Cu native-oxide surrogate, Cu2O(100) with 5.6 bridging OH per square nanometer, reaction O-H* + Ru(tmm)(CO)3 → O-Ru(CO)3(tmm·H)* (Ru(tmm)(CO)3 = tricarbonyl(trimethylenemethane)ruthenium) at a full inhibitor layer of (dimethylamino)trimethylsilane (bound by SiMe3(NMe2) + H* → SiC3H9* + C2H7N; 2.8 per nm²), in-plane cell area 1.43 nm²
functional: r²SCAN+rVV10
remark: not checked against measurements; from a constrained structure, not a true saddle
saddle-point energy relative to the isolated reactants: 3.40 eV
activation energy from the adsorbed state: 3.73 eV
ΔETS = ETS(with inhibitor) − ETS(without inhibitor), best site on each surface: 3.21 eV

a-HfO2 with an OH site density of 6.7 sites/nm², reaction Ru(tmm)(CO)3 → Ru(tmm)(CO)2* + CO (Ru(tmm)(CO)3 = tricarbonyl(trimethylenemethane)ruthenium) at a full inhibitor layer of ethanol (bound by EtOH + OH* → C2H5O* + H2O; 5.9 per nm²), less one molecule per cell,, in-plane cell area 1.19 nm²
functional: ωB97M-V//r²SCAN+rVV10
remark: not checked against measurements; one patch of a glass that a learned potential made
saddle-point energy relative to the isolated reactants: 1.50 eV
activation energy from the adsorbed state: 2.25 eV
ΔETS = ETS(with inhibitor) − ETS(without inhibitor), best site on each surface: 0.79 eV
ΔE_rxn (separated reactants → adsorbed products): 1.22 eV
reaction energy including product desorption, relative to the separated reactants: 1.63 eV

α-cristobalite SiO2(101) with 4.9 single silanols per nm², etch step (*O)3TiF + HF(g) + H2O(g) → (*O)2TiF2···*OH + H2O(g) (HF adding across the Ti-O back bond, with H2O as the proton's relay; Ti in place of the reacting Si atom), 1.63 nm² cell
functional: HSE06-D3(BJ)//r²SCAN+rVV10 with a CCSD(T) cluster correction
remark: r2SCAN+rVV10 missed its lab check on barriers
ΔETS vs. isolated reactants: -1.11 eV
energy barrier for the back reaction from the adsorbed product complex: 0.17 eV

bare Cu(111), reaction Hf(OiPr)4 → C12H27HfO4* + H* (by C-H scission; Hf(OiPr)4 = tetraisopropoxohafnium) at a full inhibitor layer of aniline (bound by aniline → C6H6N* + ½ H2; 5.4 per nm²), 1.48 nm² cell
functional: optB88-vdW//r²SCAN+rVV10
remark: not checked against measurements; a higher saddle may lie on the way; a surface atom is drawn up, over an unknown barrier; an unconfirmed saddle; the inhibitors move aside, over an unknown barrier
saddle-point energy relative to the isolated reactants: 1.33 eV
activation energy from the adsorbed state: 2.44 eV
ΔETS = ETS(with inhibitor) − ETS(without inhibitor), best site on each surface: 2.03 eV

clean (110) surface of molybdenum, reaction MoO2Cl2 → MoOCl2* + O* at a full inhibitor layer of methanesulfonic acid (bound by MeSO3H → CH3SO3* + ½ H2; 5.9 per nm²), in-plane cell area 1.54 nm²
functional: rev-vdW-DF2//r²SCAN+rVV10
remark: not checked against measurements; an inhibitor lifts off the surface, over an unknown barrier; includes a rearrangement of the surface; the inhibitors move aside, over an unknown barrier; the top may be a constrained point on the way into the layer
saddle-point energy relative to the isolated reactants: 0.65 eV
ΔETS = ETS(with inhibitor) − ETS(without inhibitor), best site on each surface: 5.29 eV

a-Si3N4 with 4.3 NH2/nm² and 4.3 NH/nm², reaction [C4H10N]H* + RuO4 → [C4H10N]ORuO2(OH)* at a full inhibitor layer of butylamine (bound by BuNH2 → C4H11N*; 1.7 per nm²), in-plane cell area 1.16 nm²
functional: HSE06-D3(BJ)//r²SCAN+rVV10
remark: not checked against measurements; its edge-sharing tetrahedra may be unusually reactive; its electronic state is in doubt; one patch of a glass that a learned potential made; the slab has a lower form
saddle-point energy relative to the isolated reactants: -0.04 eV

clean (110) surface of tungsten, reaction [C4H7O]* + Hf(NEtMe)4 → NEtMe* + [C4H7O]Hf(NEtMe)3* (Hf(NEtMe)4 = tetrakis(ethylmethylamido)hafnium) at a full inhibitor layer of butanal (bound by butanal → C4H7O* + ½ H2; 4.0 per nm²), less one molecule per cell,, in-plane cell area 1.48 nm²
functional: rev-vdW-DF2//r²SCAN+rVV10
remark: not checked against measurements; from a constrained structure, not a true saddle
saddle-point energy relative to the isolated reactants: 1.57 eV
activation energy from the adsorbed state: 2.50 eV

native oxide of molybdenum, modeled as amorphous MoO3 with 4.1 OH per nm², reaction [C2H3O2]* + Hf(NMe2)4 → NMe2* + [C2H3O2]Hf(NMe2)3* (Hf(NMe2)4 = tetrakis(dimethylamido)hafnium) at a full inhibitor layer of acetic acid (bound by AcOH + OH* → C2H3O2* + H2O; 4.1 per nm²), in-plane cell area 1.46 nm²
functional: HSE06-D3(BJ)//r²SCAN+rVV10
remark: not checked against measurements; a lower path may exist; a structure isn't fully relaxed; from a constrained structure, not a true saddle; one patch of a glass that a learned potential made; the reference layer relaxed to a lower form
saddle-point energy relative to the isolated reactants: -0.75 eV

clean (0001) surface of ruthenium, reaction MoCl5 → MoCl4* + Cl* at a full inhibitor layer of (dimethylamino)trimethylsilane (bound by SiMe3(NMe2) → SiC5H14N* + ½ H2; 1.9 per nm²), less one molecule per cell,, in-plane cell area 1.57 nm²
functional: rev-vdW-DF2//r²SCAN+rVV10
remark: not checked against measurements; its electronic state is in doubt
saddle-point energy relative to the isolated reactants: -4.86 eV
activation energy from the adsorbed state: 0.53 eV
ΔETS = ETS(with inhibitor) − ETS(without inhibitor), best site on each surface: 0.22 eV

a-Al2O3 with an OH site density of 7.2 sites/nm², reaction [C6H5S]* + MoCl5 → Cl* + [C6H5S]MoCl4 at a full inhibitor layer of benzenethiol (bound by PhSH + OH* → C6H5S* + H2O; 2.7 per nm²), in-plane cell area 1.11 nm²
functional: rev-vdW-DF2//r²SCAN+rVV10
remark: not checked against measurements; a higher saddle may lie on the way; a lower path may exist; one patch of a glass that a learned potential made; the slab has a lower form; the top may be a constrained point on the way into the layer
saddle-point energy relative to the isolated reactants: -0.41 eV

TiN(111) + 1 ML O (next-layer N sites) + 1/3 ML H (on O), reaction O-H* + MoO2Br2 → O-MoOBr2(OH)*, in-plane cell area 0.93 nm²
functional: r²SCAN+rVV10
remark: this method missed its lab check on barriers
saddle-point energy relative to the isolated reactants: -1.26 eV

Si(100)-(2×1), with one H on each dimer atom, reaction MoOF4 → MoOF4* (in which the surface's Si-H bond parts), 1.18 nm² cell
functional: r²SCAN+rVV10
remark: this method missed its lab check on barriers; a higher saddle may lie on the way; a spin crossing wasn't calculated; its electronic state is in doubt; the path was followed in a higher electronic state
saddle-point energy relative to the isolated reactants: 0.81 eV

organosilicate glass (SiCOH) with CH2 as a quarter of its bridges (modelled as Si32C16O48H32), reaction Si-C + H2O → Si-OH + H-C of one molecule with one Si-C bond, at one 1.86 Å bond picked as typical, with the attacked Si bonded to 3 O and 1 C, and the leaving C to 2 H and 2 Si at angles of 106°, 109° and 117° to the bond
functional: r²SCAN on r²SCAN+rVV10 geometries
remark: barely checked against measurements; the glass is a bond-switching model; probably about 0.2 eV too low, to judge by coupled cluster on molecules
ETS (vs. free gas + empty glass): 2.03 eV
activation energy Ea from the lowest-energy pre-reaction state at the bond: 2.31 eV

wurtzite-type CoO(0001) surface with a bridging OH coverage of 5.7 nm⁻² (model of the native oxide of Co), reaction O-H* + HfCl4 → O-HfCl3* + HCl at a full inhibitor layer of aniline (bound by aniline + OH* → C6H6N* + H2O; 3.6 per nm²), in-plane cell area 1.40 nm²
functional: rev-vdW-DF2//r²SCAN+rVV10
remark: not checked against measurements; a higher saddle may lie on the way; from a constrained structure, not a true saddle; this method nearly closes the oxide's gap
saddle-point energy relative to the isolated reactants: -1.35 eV
activation energy from the adsorbed state: 0.96 eV
ΔETS = ETS(with inhibitor) − ETS(without inhibitor), best site on each surface: 0.71 eV

bare Pt(111), reaction Ru(tmm)(CO)3 → C7H5O3Ru* + H* (by C-H scission; Ru(tmm)(CO)3 = tricarbonyl(trimethylenemethane)ruthenium) at a full inhibitor layer of ethanol (bound by EtOH → C2H5O* + ½ H2; 4.2 per nm²), 1.67 nm² cell
functional: rev-vdW-DF2//r²SCAN+rVV10
remark: not checked against measurements; the reference layer relaxed to a lower form
saddle-point energy relative to the isolated reactants: 1.59 eV
activation energy from the adsorbed state: 1.97 eV
ΔETS = ETS(with inhibitor) − ETS(without inhibitor), best site on each surface: 3.92 eV
ΔE_rxn (separated reactants → adsorbed products): 1.10 eV

amorphous WO3 with 4.1 OH/nm² (model of the native oxide on W), reaction [C4H9O3P]H* + Ru(EtCp)2 → [C4H9O3P]Ru(EtCp)* + EtCpH (Ru(EtCp)2 = bis(ethylcyclopentadienyl)ruthenium) at a full inhibitor layer of butylphosphonic acid (bound by BuPO3H2 + OH* → PC4H10O3* + H2O; 1.4 per nm²), in-plane cell area 1.46 nm²
functional: r²SCAN+rVV10
remark: not checked against measurements; may be too low, as electrons probably enter the slab's coarsely sampled conduction band; one patch of a glass that a learned potential made
saddle-point energy relative to the isolated reactants: 1.55 eV
ΔE_rxn (separated reactants → adsorbed products): 0.62 eV
reaction energy including product desorption, relative to the separated reactants: 1.77 eV